Computed values

r2SCAN meta-GGA run on NaAcSeTe (No. 160) finished: volume = 33.8 Å^3/atom
GGA-PBEsol run on AgSbO2 (No. 62) (remark: without LO-TO splitting) finished: maximum zone-center phonon frequency (no LO-TO splitting) = 556 cm⁻¹